Q: What does harmonic transition-state theory on optB88-vdW//rev-vdW-DF2 give for CCHCHCCC* dissociation into CCHCHCC* and C* on Ru(10-11) (remark: the same calculation in rev-vdW-DF2 missed its lab check on barriers)?
A: The log10 of the forward rate constant in s⁻¹ (200 °C) is -0.2, the log10 of the forward rate constant in s⁻¹ (300 °C) is 2.2, the log10 of the forward rate constant in s⁻¹ (400 °C) is 3.8 and the log10 of the backward rate constant in s⁻¹ (300 °C, per site at unit coverages) is -0.9.

Task: estimate the harmonic transition-state theory on r²SCAN+rVV10//rev-vdW-DF2 result for the reaction MoO2I2* → MoOI2* + O* on Mo(110) (remark: the same calculation in rev-vdW-DF2 missed its lab check on barriers; it probably has a faster way to split).
Answer: log10 of the forward rate constant in s⁻¹ (200 °C) 8.2, log10 of the forward rate constant in s⁻¹ (300 °C) 9.0, log10 of the forward rate constant in s⁻¹ (400 °C) 9.6, log10 of the backward rate constant in s⁻¹ (300 °C, per site at unit coverages) 6.6 and log10 of the reaction probability per collision from the gas (300 °C) 0.0